First-principles data

Calculations on cubic CuRh2Se4 (Fd-3m) with r2SCAN yield a bulk modulus of 101 GPa.